[r2SCAN meta-GGA] SrZr4Se8 [R-3m, rhombohedral]: electrical resistivity along the a axis at 300 K = 77 micro-ohm cm, resistivity ρc at T = 300 K = 760 micro-ohm cm
[PBEsol+SOC] Zr6PtSb2 [P-62m, hexagonal]: electrical resistivity along the a axis at 300 K = 110 micro-ohm cm, resistivity ρc at T = 300 K = 20 micro-ohm cm
[r2SCAN meta-GGA] SmCuIn [P-62m, hexagonal]: electrical resistivity along the a axis at 300 K = 56 micro-ohm cm, resistivity ρc at T = 300 K = 23 micro-ohm cm
[r2SCAN meta-GGA] NiCu3 [Pmmm, orthorhombic]: electrical resistivity along the a axis at 300 K = 3.1 micro-ohm cm, resistivity ρb at T = 300 K = 2.5 micro-ohm cm, resistivity ρc at T = 300 K = 3.2 micro-ohm cm [expt.: Cu0.75Ni0.25 (alloy, Fm-3m): resistivity 30.6 μΩ cm (polycrystal, 293 K, annealed, nominal composition)]
[r2SCAN meta-GGA] SrAg4In8 [I4/mmm, tetragonal]: electrical resistivity along the a axis at 300 K = 25 micro-ohm cm, resistivity ρc at T = 300 K = 22 micro-ohm cm
[r2SCAN meta-GGA] GaTi4N3 [P6_3/mmc, hexagonal]: electrical resistivity along the a axis at 300 K = 49 micro-ohm cm, resistivity ρc at T = 300 K = 50 micro-ohm cm
[PBEsol+SOC] Ba2PdPtIn4 [Amm2, orthorhombic]: electrical resistivity along the a axis at 300 K = 29 micro-ohm cm, resistivity ρb at T = 300 K = 30 micro-ohm cm, resistivity ρc at T = 300 K = 28 micro-ohm cm
[PBEsol+SOC] TiTa5Ir2 [P-4m2, tetragonal]: electrical resistivity along the a axis at 300 K = 28 micro-ohm cm, resistivity ρc at T = 300 K = 24 micro-ohm cm
[r2SCAN meta-GGA] α-Ta5Si3 [I4/mcm, tetragonal]: electrical resistivity along the a axis at 300 K = 24 micro-ohm cm, resistivity ρc at T = 300 K = 22 micro-ohm cm [expt.: resistivity 108 μΩ cm]
[PBEsol+SOC] SnP3 [R-3m, rhombohedral]: electrical resistivity along the a axis at 300 K = 48 micro-ohm cm, resistivity ρc at T = 300 K = 22 micro-ohm cm
[r2SCAN meta-GGA] Y3PdAl3Si2 [P-62m, hexagonal]: electrical resistivity along the a axis at 300 K = 44 micro-ohm cm, resistivity ρc at T = 300 K = 63 micro-ohm cm
[r2SCAN meta-GGA] ScPdGa [Pnma, orthorhombic]: electrical resistivity along the a axis at 300 K = 35 micro-ohm cm, resistivity ρb at T = 300 K = 37 micro-ohm cm, resistivity ρc at T = 300 K = 48 micro-ohm cm
[r2SCAN meta-GGA] Rh2Si [Pnma, orthorhombic]: electrical resistivity along the a axis at 300 K = 60 micro-ohm cm, resistivity ρb at T = 300 K = 63 micro-ohm cm, resistivity ρc at T = 300 K = 42 micro-ohm cm
[PBEsol+SOC] CaPt3P [P4/nmm]: electrical resistivity along the a axis at 300 K = 84 micro-ohm cm, resistivity ρc at T = 300 K = 50 micro-ohm cm
[r2SCAN meta-GGA] Mg2Rh4GaSn [P4/mmm]: electrical resistivity along the a axis at 300 K = 4.1 micro-ohm cm, resistivity ρc at T = 300 K = 4.2 micro-ohm cm
[r2SCAN meta-GGA] Nd5Sb3 [P6_3/mcm, hexagonal]: electrical resistivity along the a axis at 300 K = 120 micro-ohm cm, resistivity ρc at T = 300 K = 40 micro-ohm cm